Simulation summary

We ran LDA on Au2GeS3 (Cmc21) and found that its directionally averaged hole effective mass (harmonic mean) is 0.676 m₀. We ran r²SCAN on WVO4 (Imm2) (remark: doubtful; without LO-TO splitting) and found that its highest optical phonon frequency at Γ is 851 cm-1. We ran PBEsol on HgHf2I2Br2 (C2/m) and found that its volume is 31 Å3/atom. We ran LDA on Al3Ni4Ge (Im-3m) and found that its D(E) averaged from about 0.4 eV below to about 0.4 eV above EF is 0.352 states/eV per atom, its shear modulus (VRH average) is 70.03 GPa, its Hill-averaged Young's modulus is 186.9 GPa, its mixing enthalpy with respect to Pm-3m NiAl and Pm-3m NiGe is -21.87 meV per atom, its ν (Hill average) is 0.335 and its longitudinal sound speed in the polycrystalline material is 6.340 km/s. When Sr2RuGa (R3m) (-1.5% biaxial strain in the (0001) plane) is calculated with PET-MAD-S 1.6 (machine-learned potential), the strain energy is 4.772 meV per atom and the direction-averaged in-plane stress σip (positive for tension) is -1.657 GPa. When ZnIn2 (I4/mcm) (on the lattice of AgIn2) is calculated with r²SCAN, the average distance from each atom to its closest neighbor is 2.924 Å and the mean Zn-site bond distance (CN = 10) is 2.935 Å. We ran SevenNet-l3i5 (machine-learned potential) on AuCuLa10 (I4/mmm) (remark: doubtful: it relaxed to a cell whose proportions differ from the given one's by over 8%) and found that its polycrystalline transverse sound velocity is 1.078 km/s and its Debye temperature from elastic constants is 112.3 K. When In2Zn2CdO6 (R3m) is calculated with LMBJ, the calculated lowest direct band-gap energy E_dir is 2.160 eV.